Relaxed structures from a DFT study of Ti on B's site at the coherent twin boundary on (111) in BP (F-43m); a rotation twin

They can include metastable forms, forms that only their symmetry keeps from distorting, and reference structures, such as a clean host or a free molecule. Many lattices were held, and may come from another functional. Learned potentials proposed many of the starting structures, and made any amorphous part.

A periodic cell with the fault and a point defect at one site (167 B, 168 P and 1 Ti atoms, charge +1), relaxed in r2SCAN:
336
Lattice="9.6139 -5.5506 0 0 11.1011 0 0 0 36.678" pbc="T T T"
P 4.806 -2.775 1.92
P 7.988 -2.759 1.88
P 3.216 -0.005 1.913
P 6.411 0.004 1.92
P 1.604 2.788 1.913
P 4.834 2.791 1.881
P 8.015 2.775 1.92
P 9.605 5.546 1.912
P 0 5.55 1.92
P 3.208 5.55 1.92
P 6.411 5.554 1.92
P 1.604 8.298 1.881
B 9.586 -3.682 2.513
B 3.236 1.868 2.513
B 1.604 10.143 2.513
B 6.406 -3.698 2.579
B 4.813 -0.926 2.581
B 8.01 -0.92 2.579
B 6.416 1.852 2.579
B 1.604 4.631 2.581
B 4.812 4.63 2.579
B 8.009 4.624 2.581
B 0 7.397 2.579
B 3.208 7.397 2.579
P 9.355 -3.548 4.441
P 3.47 2.003 4.44
P 1.604 9.877 4.441
P 4.817 -0.928 4.545
P 1.604 4.637 4.545
P 8.005 4.622 4.545
P 7.99 -0.893 4.55
P 9.601 1.816 4.55
P 6.45 1.857 4.55
P 4.832 4.658 4.55
P 3.222 7.367 4.55
P 6.373 7.408 4.55
B 6.411 -1.848 5.214
B 9.589 -1.784 5.22
Ti 1.606 0.929 5.184
B 4.879 0.917 5.221
B 8.014 0.926 5.215
B 9.573 3.647 5.22
B 6.412 3.702 5.214
B 3.234 3.767 5.221
B 1.604 6.477 5.214
B 4.809 6.478 5.215
B 7.944 6.468 5.22
B 3.25 9.197 5.22
P 8.004 -4.618 7.189
P 6.408 -1.846 7.181
P 9.607 -1.842 7.189
P 4.819 0.932 7.189
P 8.014 0.927 7.18
P 3.216 3.708 7.189
P 6.415 3.704 7.181
P 1.605 6.473 7.181
P 4.809 6.478 7.18
P 0.001 9.242 7.189
P 3.208 9.242 7.189
P 1.605 0.927 7.462
B 4.811 -2.777 7.843
B 8.009 -2.77 7.843
B 6.416 0.002 7.843
B 4.814 2.78 7.844
B 8.012 2.774 7.843
B 0 5.556 7.843
B 3.209 5.556 7.843
B 6.408 5.553 7.843
B 1.605 8.322 7.843
B 3.246 -0.021 7.89
B 1.605 2.822 7.89
B 9.577 5.53 7.889
P 4.812 -2.776 9.831
P 8.014 -2.773 9.832
P 6.416 0.002 9.831
P 4.81 2.778 9.833
P 8.011 2.775 9.831
P 0.001 5.557 9.831
P 3.208 5.557 9.831
P 6.408 5.552 9.831
P 1.605 8.328 9.832
P 3.227 -0.009 9.87
P 1.605 2.801 9.87
P 9.596 5.541 9.87
B 8.003 -4.621 10.501
B 6.412 -1.848 10.489
B 9.608 -1.839 10.501
B 1.605 0.927 10.5
B 4.821 0.93 10.501
B 8.014 0.927 10.49
B 3.215 3.711 10.501
B 6.411 3.702 10.489
B 9.613 3.692 10.501
B 1.605 6.479 10.489
B 4.809 6.478 10.489
B 3.211 9.242 10.501
P 6.411 -1.848 12.45
P 6.412 3.703 12.45
P 1.605 6.478 12.45
P 8.009 -4.621 12.457
P 3.208 -1.853 12.457
P 9.612 -1.845 12.457
P 1.605 0.927 12.458
P 4.814 0.93 12.457
P 8.014 0.928 12.45
P 3.211 3.706 12.457
P 4.809 6.478 12.45
P 0.002 9.248 12.457
B 6.409 -3.696 13.104
B 1.605 -0.925 13.103
B 4.81 -0.923 13.102
B 8.011 -0.921 13.104
B 0 1.854 13.103
B 3.209 1.854 13.103
B 6.414 1.854 13.104
B 1.605 4.629 13.102
B 4.812 4.629 13.104
B 8.013 4.627 13.102
B 0.002 7.4 13.104
B 3.207 7.4 13.104
P 6.41 -3.697 15.064
P 1.605 -0.924 15.064
P 4.81 -0.923 15.063
P 8.012 -0.922 15.064
P 0.002 1.853 15.064
P 3.208 1.853 15.064
P 6.413 1.853 15.064
P 1.605 4.628 15.063
P 4.811 4.628 15.064
P 8.013 4.627 15.063
P 0.002 7.401 15.064
P 3.207 7.401 15.064
B 4.808 -2.773 15.714
B 8.013 -2.773 15.714
B 0.002 0.002 15.713
B 3.207 0.002 15.713
B 6.411 0.003 15.714
B 1.604 2.778 15.713
B 4.81 2.778 15.714
B 8.014 2.777 15.714
B 0.002 5.552 15.714
B 3.207 5.552 15.714
B 6.412 5.553 15.714
B 1.604 8.327 15.714
P 4.809 -2.773 17.674
P 8.013 -2.773 17.674
P 0.002 0.002 17.673
P 3.207 0.002 17.673
P 6.411 0.002 17.674
P 1.604 2.777 17.674
P 4.809 2.777 17.674
P 8.014 2.777 17.674
P 0.002 5.552 17.674
P 3.207 5.552 17.674
P 6.412 5.553 17.674
P 1.604 8.328 17.674
B 8.014 -4.624 18.324
B 3.206 -1.848 18.324
B 6.411 -1.848 18.324
B 1.604 0.927 18.324
B 4.809 0.927 18.324
B 8.013 0.927 18.324
B 0.002 3.702 18.324
B 3.207 3.702 18.324
B 6.411 3.702 18.324
B 1.604 6.477 18.324
B 4.809 6.477 18.324
B 0.002 9.253 18.324
P 8.013 -4.624 20.284
P 3.206 -1.849 20.284
P 6.411 -1.849 20.284
P 1.604 0.927 20.284
P 4.809 0.927 20.284
P 8.013 0.927 20.284
P 0.002 3.702 20.284
P 3.206 3.702 20.284
P 6.411 3.702 20.284
P 1.604 6.477 20.284
P 4.809 6.477 20.284
P 0.002 9.252 20.284
B 6.411 -3.699 20.935
B 1.604 -0.924 20.935
B 4.808 -0.924 20.935
B 8.013 -0.924 20.935
B 0.002 1.852 20.935
B 3.206 1.852 20.935
B 6.411 1.852 20.935
B 1.604 4.627 20.935
B 4.809 4.627 20.935
B 8.013 4.627 20.935
B 0.002 7.402 20.935
B 3.206 7.402 20.935
P 6.41 -3.699 22.895
P 1.604 -0.924 22.895
P 4.808 -0.924 22.894
P 8.013 -0.924 22.895
P 0.001 1.851 22.895
P 3.206 1.851 22.895
P 6.411 1.851 22.895
P 1.604 4.626 22.894
P 4.808 4.626 22.895
P 8.013 4.626 22.895
P 0.001 7.401 22.895
P 3.206 7.402 22.895
B 4.808 -2.774 23.545
B 8.013 -2.774 23.546
B 0.001 0.001 23.546
B 3.206 0.001 23.546
B 6.41 0.001 23.546
B 1.603 2.776 23.546
B 4.808 2.776 23.546
B 8.013 2.776 23.545
B 0.001 5.551 23.546
B 3.206 5.551 23.546
B 6.41 5.552 23.545
B 1.603 8.327 23.546
P 4.808 -2.774 25.504
P 8.013 -2.775 25.504
P 0.001 0.001 25.504
P 3.206 0.001 25.504
P 6.41 0.001 25.504
P 1.604 2.776 25.504
P 4.808 2.776 25.504
P 8.013 2.776 25.504
P 0.001 5.551 25.504
P 3.206 5.551 25.504
P 6.41 5.551 25.504
P 1.603 8.326 25.504
B 8.013 -4.625 26.157
B 3.206 -1.85 26.157
B 6.41 -1.85 26.157
B 1.603 0.926 26.156
B 4.808 0.926 26.157
B 8.013 0.926 26.157
B 0.001 3.701 26.157
B 3.206 3.701 26.157
B 6.41 3.701 26.157
B 1.603 6.476 26.157
B 4.808 6.476 26.156
B 0.001 9.251 26.157
P 8.012 -4.625 28.139
P 3.205 -1.85 28.139
P 6.41 -1.85 28.139
P 1.603 0.925 28.138
P 4.807 0.925 28.139
P 8.012 0.925 28.139
P 0.001 3.7 28.139
P 3.205 3.7 28.139
P 6.41 3.701 28.139
P 1.603 6.476 28.139
P 4.808 6.476 28.139
P 0.001 9.251 28.139
B 4.808 -2.775 28.796
B 8.012 -2.775 28.797
B 0.001 0.001 28.796
B 3.205 0.001 28.796
B 6.41 0 28.796
B 1.603 2.775 28.796
B 4.808 2.776 28.797
B 8.012 2.775 28.796
B 0.001 5.551 28.796
B 3.206 5.551 28.796
B 6.41 5.551 28.796
B 1.603 8.326 28.797
P 4.807 -2.775 30.752
P 8.012 -2.775 30.754
P 0.001 0.001 30.752
P 3.205 0.001 30.752
P 6.41 0 30.752
P 1.603 2.775 30.752
P 4.808 2.775 30.754
P 8.013 2.775 30.752
P 0.001 5.55 30.752
P 3.205 5.55 30.752
P 6.41 5.551 30.752
P 1.603 8.326 30.754
B 6.409 -3.7 31.405
B 1.603 -0.925 31.406
B 4.807 -0.924 31.402
B 8.012 -0.924 31.405
B 0.001 1.85 31.406
B 3.205 1.85 31.406
B 6.411 1.85 31.405
B 1.603 4.624 31.402
B 4.808 4.626 31.405
B 8.013 4.626 31.402
B 0.001 7.401 31.405
B 3.206 7.401 31.405
P 6.409 -3.699 33.364
P 1.603 -0.925 33.365
P 4.806 -0.923 33.359
P 8.011 -0.924 33.364
P 0.001 1.851 33.365
P 3.206 1.851 33.365
P 6.412 1.851 33.364
P 1.603 4.624 33.359
P 4.809 4.627 33.364
P 8.015 4.627 33.359
P 0.001 7.4 33.364
P 3.206 7.4 33.364
B 8.012 -4.625 34.016
B 3.206 -1.85 34.016
B 6.405 -1.847 34.012
B 1.603 0.926 34.021
B 4.809 0.926 34.016
B 8.013 0.926 34.02
B 0.001 3.702 34.016
B 3.206 3.702 34.016
B 6.415 3.704 34.012
B 1.603 6.471 34.012
B 4.808 6.476 34.02
B 0.001 9.251 34.016
P 8.01 -4.623 35.975
P 6.401 -1.844 35.968
P 9.612 -1.848 35.975
P 1.604 0.926 35.982
P 4.811 0.928 35.975
P 8.013 0.926 35.981
P 3.209 3.703 35.975
P 6.42 3.707 35.968
P 1.604 6.466 35.968
P 4.808 6.477 35.981
P 0.001 9.248 35.975
P 3.206 9.248 35.975
B 4.807 -2.774 36.634
B 7.999 -2.766 36.61
B 3.209 -0.001 36.631
B 6.41 0.002 36.634
B 1.604 2.779 36.631
B 4.823 2.784 36.61
B 8.015 2.776 36.634
B 0.001 5.55 36.634
B 3.207 5.55 36.634
B 9.612 5.55 36.631
B 6.411 5.553 36.634
B 1.604 8.31 36.61

A periodic cell with the fault and a point defect at one site (167 B, 168 P and 1 Ti atoms, charge +1), relaxed in r2SCAN:
336
Lattice="9.6139 -5.5506 0 0 11.1011 0 0 0 36.678" pbc="T T T"
P 7.959 -2.764 1.863
P 3.197 -0.013 1.91
P 6.389 -0.003 1.922
P 9.597 -0.012 1.92
P 1.588 2.774 1.91
P 4.77 2.753 1.94
P 7.989 2.762 1.925
P 3.193 5.533 1.922
P 6.387 5.536 1.925
P 9.594 5.538 1.906
P 1.587 8.273 1.863
P 4.789 8.316 1.92
B 9.561 -3.675 2.47
B 1.598 10.117 2.471
B 4.795 -0.936 2.583
B 7.99 -0.925 2.575
B 3.157 1.822 2.611
B 6.382 1.844 2.59
B 9.596 1.838 2.573
B 1.587 4.619 2.583
B 4.788 4.604 2.59
B 7.999 4.617 2.569
B 3.195 7.381 2.575
B 6.39 7.39 2.573
P 9.39 -3.456 4.368
P 1.702 9.858 4.368
P 4.812 -0.931 4.55
P 7.975 -0.875 4.549
P 9.596 1.826 4.542
P 1.6 4.632 4.55
P 8.012 4.625 4.527
P 3.231 7.343 4.549
P 6.38 7.395 4.542
P 3.076 1.775 4.602
P 6.372 1.855 4.555
P 4.792 4.59 4.555
B 7.988 -4.601 5.19
B 6.409 -1.85 5.213
B 9.579 -1.744 5.218
B 4.759 0.917 5.224
B 7.975 0.949 5.21
B 3.174 3.662 5.224
B 6.403 3.697 5.216
B 4.81 6.431 5.21
B 1.603 6.474 5.213
B 0.01 9.217 5.19
B 3.28 9.166 5.218
Ti 0.92 0.53 5.473
P 8.038 -4.595 7.18
P 3.228 -1.853 7.188
P 6.423 -1.836 7.178
P 4.832 0.933 7.189
P 8.027 0.942 7.174
P 0.01 3.72 7.187
P 3.224 3.717 7.189
P 6.425 3.709 7.177
P 1.622 6.48 7.178
P 4.829 6.48 7.174
P 0.041 9.258 7.18
P 1.727 0.997 7.495
B 4.831 -2.772 7.84
B 8.029 -2.751 7.843
B 6.434 0.015 7.842
B 4.824 2.785 7.845
B 8.028 2.794 7.832
B 0.015 5.569 7.84
B 3.231 5.563 7.842
B 6.434 5.555 7.832
B 1.632 8.328 7.843
B 0.037 0.021 7.874
B 3.293 -0.022 7.922
B 1.628 2.862 7.922
P 4.833 -2.768 9.831
P 8.034 -2.76 9.832
P 6.436 0.013 9.831
P 4.828 2.787 9.834
P 8.034 2.79 9.824
P 0.02 5.568 9.83
P 3.23 5.566 9.831
P 6.433 5.562 9.824
P 1.628 8.337 9.832
P 0.022 0.012 9.859
P 3.257 -0.005 9.89
P 1.625 2.822 9.89
B 8.03 -4.61 10.49
B 3.233 -1.854 10.509
B 6.432 -1.838 10.488
B 1.634 0.943 10.51
B 4.846 0.941 10.51
B 8.035 0.941 10.486
B 0.011 3.726 10.509
B 3.238 3.725 10.51
B 6.432 3.713 10.484
B 1.625 6.488 10.488
B 4.832 6.487 10.486
B 0.023 9.259 10.49
P 6.43 -1.838 12.449
P 8.032 0.939 12.448
P 6.431 3.713 12.448
P 1.623 6.486 12.449
P 4.83 6.486 12.448
P 8.031 -4.613 12.451
P 3.227 -1.848 12.462
P 1.625 0.938 12.464
P 4.835 0.939 12.462
P 0.014 3.718 12.462
P 3.232 3.717 12.462
P 0.021 9.261 12.451
B 6.429 -3.688 13.1
B 1.623 -0.917 13.104
B 4.828 -0.915 13.104
B 8.027 -0.91 13.106
B 0.018 1.863 13.104
B 3.229 1.864 13.107
B 6.434 1.865 13.106
B 1.622 4.638 13.104
B 4.832 4.639 13.106
B 8.032 4.637 13.099
B 0.021 7.411 13.1
B 3.226 7.406 13.105
P 6.427 -3.691 15.062
P 1.619 -0.917 15.064
P 4.825 -0.916 15.064
P 8.026 -0.914 15.065
P 0.016 1.86 15.064
P 3.223 1.86 15.066
P 6.429 1.862 15.065
P 1.619 4.636 15.064
P 4.827 4.636 15.065
P 8.029 4.635 15.061
P 0.017 7.41 15.062
P 3.222 7.407 15.065
B 4.823 -2.767 15.713
B 8.027 -2.765 15.713
B 0.016 0.009 15.713
B 3.221 0.008 15.713
B 6.425 0.01 15.715
B 1.619 2.785 15.713
B 4.825 2.785 15.715
B 8.03 2.785 15.714
B 0.016 5.56 15.713
B 3.222 5.558 15.715
B 6.427 5.56 15.714
B 1.619 8.333 15.713
P 4.82 -2.769 17.674
P 8.024 -2.768 17.674
P 0.013 0.007 17.674
P 3.218 0.007 17.674
P 6.422 0.008 17.675
P 1.615 2.782 17.674
P 4.821 2.783 17.675
P 8.026 2.783 17.674
P 0.013 5.558 17.674
P 3.218 5.557 17.675
P 6.423 5.558 17.674
P 1.616 8.332 17.674
B 8.024 -4.619 18.325
B 3.217 -1.844 18.324
B 6.422 -1.844 18.325
B 1.615 0.932 18.324
B 4.819 0.932 18.325
B 8.024 0.932 18.324
B 0.012 3.707 18.324
B 3.217 3.707 18.325
B 6.422 3.707 18.325
B 1.615 6.482 18.325
B 4.82 6.482 18.324
B 0.013 9.257 18.325
P 8.021 -4.621 20.285
P 3.214 -1.846 20.284
P 6.418 -1.846 20.285
P 1.611 0.93 20.284
P 4.816 0.93 20.285
P 8.021 0.93 20.285
P 0.009 3.705 20.284
P 3.214 3.705 20.285
P 6.419 3.705 20.285
P 1.611 6.48 20.285
P 4.816 6.48 20.285
P 0.009 9.256 20.285
B 6.418 -3.696 20.936
B 1.611 -0.921 20.935
B 4.815 -0.921 20.935
B 8.02 -0.921 20.935
B 0.008 1.854 20.935
B 3.213 1.854 20.936
B 6.418 1.854 20.935
B 1.611 4.63 20.935
B 4.815 4.63 20.935
B 8.02 4.63 20.935
B 0.008 7.405 20.935
B 3.213 7.405 20.935
P 6.414 -3.699 22.895
P 1.607 -0.923 22.895
P 4.811 -0.923 22.895
P 8.016 -0.923 22.895
P 0.005 1.852 22.895
P 3.209 1.852 22.895
P 6.414 1.852 22.895
P 1.607 4.627 22.895
P 4.811 4.627 22.895
P 8.016 4.627 22.895
P 0.004 7.403 22.895
P 3.209 7.403 22.895
B 4.811 -2.774 23.546
B 8.015 -2.774 23.546
B 0.004 0.001 23.546
B 3.208 0.001 23.546
B 6.413 0.001 23.546
B 1.606 2.777 23.546
B 4.811 2.777 23.546
B 8.015 2.777 23.546
B 0.004 5.552 23.546
B 3.208 5.552 23.546
B 6.413 5.552 23.546
B 1.606 8.327 23.546
P 4.807 -2.776 25.505
P 8.012 -2.776 25.505
P 3.204 -0.001 25.505
P 6.409 -0.001 25.505
P 1.602 2.774 25.505
P 4.807 2.774 25.505
P 8.011 2.774 25.505
P 0 5.55 25.505
P 3.204 5.55 25.505
P 6.409 5.549 25.505
P 1.602 8.325 25.505
P 0 11.1 25.505
B 6.408 -1.852 26.158
B 9.613 -1.852 26.158
B 1.601 0.924 26.157
B 4.806 0.924 26.158
B 8.011 0.924 26.157
B 3.204 3.699 26.158
B 6.408 3.699 26.158
B 9.613 3.699 26.158
B 1.601 6.474 26.158
B 4.806 6.474 26.157
B 8.011 6.474 26.158
B 3.204 9.249 26.158
P 6.404 -1.854 28.141
P 9.608 -1.854 28.14
P 1.596 0.921 28.14
P 4.801 0.921 28.141
P 8.006 0.921 28.14
P 3.199 3.696 28.141
P 6.404 3.696 28.141
P 9.608 3.696 28.141
P 1.597 6.472 28.141
P 4.802 6.472 28.14
P 8.006 6.472 28.141
P 3.199 9.247 28.141
B 8.006 -2.78 28.798
B 3.198 -0.004 28.797
B 6.403 -0.004 28.797
B 9.608 -0.004 28.797
B 1.596 2.77 28.797
B 4.801 2.771 28.798
B 8.005 2.771 28.798
B 3.199 5.546 28.797
B 6.403 5.546 28.798
B 9.607 5.546 28.798
B 1.596 8.321 28.798
B 4.801 8.321 28.797
P 8.002 -2.782 30.755
P 3.193 -0.006 30.752
P 6.399 -0.006 30.753
P 9.604 -0.007 30.753
P 1.592 2.767 30.752
P 4.797 2.769 30.755
P 8.002 2.768 30.754
P 3.195 5.543 30.753
P 6.399 5.544 30.754
P 9.603 5.544 30.755
P 1.593 8.319 30.755
P 4.797 8.32 30.753
B 9.603 -3.708 31.407
B 4.795 -0.93 31.402
B 8.001 -0.931 31.405
B 3.194 1.843 31.406
B 6.399 1.844 31.407
B 9.603 1.843 31.406
B 1.592 4.616 31.402
B 4.797 4.619 31.407
B 8 4.618 31.407
B 3.195 7.393 31.406
B 6.398 7.394 31.406
B 1.591 10.169 31.407
P 9.599 -3.71 33.367
P 4.79 -0.931 33.359
P 7.996 -0.932 33.364
P 3.191 1.842 33.366
P 6.396 1.842 33.368
P 9.6 1.839 33.365
P 1.589 4.612 33.359
P 4.794 4.617 33.367
P 7.995 4.615 33.367
P 3.191 7.39 33.364
P 6.394 7.393 33.365
P 1.588 10.167 33.367
B 6.388 -1.854 34.009
B 9.599 -1.858 34.015
B 1.589 0.916 34.02
B 4.793 0.917 34.019
B 7.997 0.917 34.021
B 3.192 3.691 34.019
B 6.393 3.69 34.025
B 9.597 3.69 34.017
B 1.589 6.458 34.009
B 4.793 6.466 34.021
B 7.995 6.465 34.017
B 3.191 9.241 34.015
P 6.38 -1.852 35.963
P 9.593 -1.859 35.974
P 1.588 0.916 35.98
P 4.791 0.917 35.979
P 7.994 0.915 35.982
P 3.19 3.689 35.979
P 6.388 3.687 35.989
P 9.595 3.685 35.975
P 1.587 6.449 35.963
P 4.79 6.464 35.982
P 7.989 6.466 35.975
P 3.188 9.236 35.974
B 7.974 -2.774 36.599
B 3.192 -0.012 36.629
B 6.39 -0.007 36.636
B 9.597 -0.012 36.634
B 1.586 2.769 36.629
B 4.783 2.76 36.648
B 7.992 2.764 36.639
B 3.19 5.536 36.636
B 6.39 5.538 36.64
B 9.596 5.539 36.626
B 1.586 8.291 36.599
B 4.789 8.316 36.634

A periodic cell with the fault and a point defect at one site (167 B, 168 P and 1 Ti atoms, charge +1), relaxed in r2SCAN:
336
Lattice="9.6139 -5.5506 0 0 11.1011 0 0 0 36.678" pbc="T T T"
P 7.991 -2.763 1.924
P 6.412 0.003 1.936
P 9.613 -0.001 1.936
P 4.831 2.789 1.924
P 8.015 2.773 1.936
P 3.21 5.55 1.936
P 6.41 5.553 1.936
P 1.603 8.3 1.924
P 4.806 8.324 1.936
P 3.222 -0.009 1.962
P 1.605 2.793 1.962
P 9.6 5.542 1.962
B 9.577 -3.677 2.6
B 4.82 -0.932 2.606
B 8.009 -0.917 2.599
B 6.42 1.85 2.599
B 9.61 1.842 2.599
B 3.247 1.873 2.6
B 1.604 4.639 2.606
B 4.813 4.634 2.599
B 8.002 4.619 2.606
B 3.211 7.393 2.599
B 6.402 7.4 2.598
B 1.604 10.131 2.6
Ti 1.605 0.925 4.368
P 9.296 -3.516 4.56
P 4.817 -0.93 4.562
P 7.978 -0.88 4.562
P 9.595 1.797 4.562
P 6.467 1.859 4.562
P 3.526 2.035 4.56
P 1.604 4.635 4.562
P 8.005 4.621 4.563
P 4.844 4.67 4.562
P 3.227 7.348 4.562
P 6.355 7.41 4.562
P 1.604 9.807 4.56
B 6.408 -1.848 5.223
B 9.572 -1.749 5.24
B 4.919 0.913 5.24
B 8.013 0.925 5.228
B 9.55 3.612 5.24
B 6.413 3.702 5.224
B 3.251 3.801 5.24
B 1.604 6.472 5.224
B 4.809 6.476 5.228
B 7.903 6.463 5.24
B 3.272 9.162 5.24
P 1.604 0.925 7.02
P 6.409 -1.849 7.185
P 9.609 -1.838 7.188
P 4.822 0.925 7.188
P 8.014 0.925 7.187
P 3.212 3.712 7.188
P 6.412 3.701 7.185
P 9.608 3.689 7.188
P 1.604 6.474 7.185
P 4.809 6.476 7.187
P 7.999 6.475 7.188
P 3.213 9.239 7.188
B 4.814 -2.779 7.844
B 8.01 -2.773 7.835
B 0.013 0.007 7.784
B 3.195 0.007 7.784
B 6.417 -0.002 7.844
B 1.604 2.762 7.784
B 4.811 2.777 7.835
B 8.008 2.771 7.844
B 6.405 5.548 7.844
B 0.001 5.557 7.844
B 3.207 5.557 7.844
B 1.604 8.322 7.835
P 4.809 -2.776 9.824
P 8.011 -2.775 9.819
P 0.008 0.004 9.789
P 3.199 0.004 9.788
P 6.411 0 9.824
P 1.603 2.767 9.789
P 4.809 2.776 9.819
P 8.011 2.775 9.824
P 6.409 5.55 9.824
P 0.002 5.551 9.824
P 3.206 5.551 9.824
P 1.603 8.324 9.819
B 8.017 -4.627 10.466
B 6.411 -1.85 10.478
B 3.204 -1.845 10.466
B 1.603 0.925 10.457
B 4.803 0.923 10.466
B 8.013 0.925 10.48
B 0.005 3.696 10.466
B 3.201 3.697 10.466
B 6.41 3.7 10.479
B 1.603 6.476 10.479
B 4.808 6.476 10.48
B 0.002 9.256 10.466
P 8.015 -4.627 12.429
P 6.41 -1.851 12.436
P 3.204 -1.847 12.429
P 1.602 0.925 12.423
P 4.804 0.924 12.429
P 8.012 0.925 12.437
P 0.003 3.697 12.429
P 3.202 3.698 12.429
P 6.409 3.7 12.436
P 1.602 6.476 12.436
P 4.807 6.475 12.437
P 0.001 9.254 12.429
B 6.411 -3.702 13.084
B 1.602 -0.923 13.082
B 4.806 -0.925 13.084
B 8.014 -0.927 13.084
B 0.002 1.848 13.081
B 3.203 1.849 13.082
B 6.407 1.849 13.085
B 1.602 4.624 13.084
B 4.805 4.624 13.085
B 8.012 4.625 13.084
B 0 7.403 13.084
B 3.204 7.403 13.084
P 6.411 -3.702 15.047
P 1.603 -0.924 15.046
P 4.807 -0.926 15.047
P 8.013 -0.927 15.047
P 0.001 1.849 15.046
P 3.204 1.849 15.046
P 6.408 1.849 15.047
P 1.602 4.625 15.047
P 4.806 4.624 15.048
P 8.012 4.625 15.047
P 0 7.402 15.047
P 3.205 7.402 15.047
B 4.807 -2.776 15.699
B 8.013 -2.777 15.699
B 0 0 15.699
B 3.204 0 15.699
B 6.409 -0.001 15.699
B 1.602 2.774 15.699
B 4.806 2.774 15.7
B 8.011 2.775 15.699
B 6.409 5.549 15.699
B 0 5.55 15.699
B 3.204 5.55 15.699
B 1.602 8.327 15.699
P 4.808 -2.776 17.662
P 8.012 -2.776 17.662
P 0 0 17.662
P 3.205 0 17.662
P 6.41 -0.001 17.662
P 1.603 2.775 17.662
P 4.806 2.774 17.663
P 8.011 2.775 17.662
P 6.409 5.55 17.662
P 0 5.551 17.662
P 3.204 5.55 17.662
P 1.602 8.326 17.662
B 8.012 -4.626 18.315
B 3.205 -1.851 18.315
B 6.41 -1.851 18.315
B 1.603 0.925 18.315
B 4.807 0.924 18.315
B 8.011 0.925 18.315
B 0 3.7 18.315
B 3.205 3.7 18.315
B 6.409 3.7 18.315
B 1.602 6.476 18.315
B 4.807 6.475 18.315
B 0 9.251 18.315
P 8.012 -4.626 20.278
P 3.205 -1.851 20.278
P 6.409 -1.851 20.278
P 1.602 0.925 20.278
P 4.807 0.924 20.278
P 8.012 0.925 20.278
P 0 3.7 20.278
P 3.204 3.7 20.278
P 6.409 3.7 20.278
P 1.602 6.476 20.278
P 4.807 6.475 20.278
P 0 9.251 20.278
B 6.409 -3.701 20.931
B 1.602 -0.926 20.931
B 4.807 -0.926 20.931
B 8.012 -0.926 20.931
B 0 1.85 20.931
B 3.205 1.85 20.931
B 6.409 1.849 20.931
B 1.602 4.625 20.931
B 4.807 4.625 20.931
B 8.011 4.625 20.931
B 0 7.4 20.931
B 3.204 7.4 20.931
P 6.41 -3.701 22.894
P 1.602 -0.925 22.893
P 4.807 -0.925 22.893
P 8.012 -0.926 22.893
P 0 1.85 22.893
P 3.205 1.85 22.893
P 6.409 1.85 22.894
P 1.603 4.625 22.894
P 4.807 4.625 22.894
P 8.011 4.625 22.894
P 0 7.401 22.894
P 3.205 7.401 22.894
B 4.807 -2.776 23.547
B 8.012 -2.776 23.547
B 0 0 23.547
B 3.205 0 23.547
B 6.409 -0.001 23.547
B 1.602 2.775 23.547
B 4.807 2.775 23.547
B 8.012 2.775 23.547
B 0 5.55 23.547
B 3.205 5.55 23.547
B 6.409 5.55 23.547
B 1.602 8.326 23.547
P 4.808 -2.775 25.508
P 8.013 -2.775 25.508
P 0.001 0 25.508
P 3.206 0 25.508
P 6.41 0 25.508
P 1.603 2.775 25.508
P 4.808 2.775 25.509
P 8.013 2.775 25.508
P 0.001 5.55 25.508
P 3.206 5.551 25.508
P 6.41 5.55 25.508
P 1.603 8.326 25.508
B 8.013 -4.626 26.163
B 3.206 -1.85 26.163
B 6.41 -1.85 26.163
B 1.603 0.925 26.163
B 4.808 0.925 26.163
B 8.013 0.925 26.163
B 0.001 3.7 26.163
B 3.206 3.7 26.163
B 6.41 3.7 26.164
B 1.603 6.475 26.164
B 4.808 6.476 26.163
B 0.001 9.251 26.163
P 8.013 -4.626 28.149
P 3.206 -1.85 28.149
P 6.411 -1.85 28.149
P 1.604 0.925 28.148
P 4.808 0.925 28.149
P 8.013 0.925 28.149
P 0.001 3.7 28.149
P 3.206 3.7 28.149
P 6.41 3.7 28.149
P 1.604 6.476 28.149
P 4.808 6.476 28.149
P 0.001 9.251 28.149
B 4.809 -2.775 28.809
B 8.013 -2.775 28.808
B 0.002 0 28.808
B 3.206 0 28.808
B 6.411 0 28.809
B 1.604 2.775 28.808
B 4.808 2.775 28.809
B 8.013 2.775 28.809
B 0.001 5.551 28.808
B 3.206 5.551 28.809
B 6.411 5.551 28.809
B 1.604 8.326 28.809
P 4.809 -2.775 30.768
P 8.014 -2.776 30.768
P 0.002 0 30.767
P 3.206 0 30.766
P 6.411 0 30.768
P 1.604 2.775 30.767
P 4.808 2.775 30.768
P 8.013 2.775 30.768
P 0.002 5.551 30.768
P 3.206 5.551 30.768
P 6.411 5.55 30.768
P 1.604 8.327 30.768
B 6.412 -3.701 31.422
B 1.604 -0.924 31.422
B 4.808 -0.925 31.421
B 8.014 -0.925 31.422
B 3.206 1.85 31.422
B 6.41 1.85 31.422
B 0.002 1.85 31.422
B 1.604 4.625 31.421
B 4.808 4.625 31.422
B 8.014 4.626 31.421
B 0.002 7.402 31.422
B 3.206 7.402 31.422
P 6.411 -3.701 33.384
P 1.604 -0.924 33.384
P 4.807 -0.924 33.382
P 8.013 -0.926 33.384
P 0.002 1.85 33.384
P 3.205 1.85 33.384
P 6.41 1.85 33.384
P 1.603 4.624 33.382
P 4.808 4.625 33.384
P 8.014 4.626 33.382
P 0.001 7.401 33.384
P 3.206 7.402 33.384
B 8.015 -4.626 34.04
B 3.206 -1.847 34.04
B 6.409 -1.849 34.036
B 1.604 0.925 34.041
B 4.806 0.924 34.04
B 8.013 0.925 34.038
B 0.003 3.699 34.04
B 3.204 3.699 34.04
B 6.412 3.701 34.036
B 1.604 6.474 34.036
B 4.808 6.476 34.038
B 0.002 9.254 34.04
P 8.013 -4.624 36.003
P 3.204 -1.851 36.003
P 6.405 -1.847 35.995
P 1.604 0.925 36.006
P 4.808 0.926 36.003
P 8.013 0.925 35.999
P 0 3.699 36.003
P 3.207 3.7 36.003
P 6.416 3.703 35.995
P 1.603 6.469 35.995
P 4.808 6.475 35.999
P 0.002 9.25 36.003
B 8.005 -2.771 36.648
B 4.816 2.78 36.648
B 1.603 8.317 36.648
B 4.807 -2.775 36.654
B 0.006 0.003 36.664
B 3.201 0.003 36.664
B 6.409 0.001 36.654
B 1.604 2.77 36.664
B 8.014 2.776 36.655
B 0.001 5.549 36.655
B 3.206 5.549 36.655
B 6.412 5.552 36.655
